| Crystal | Space group | Method | Specific isochoric heat capacity cv at T = 298 K [J/g·K] |
|---|---|---|---|
| V3O5 | P-1 | r2SCAN+U | 0.634 |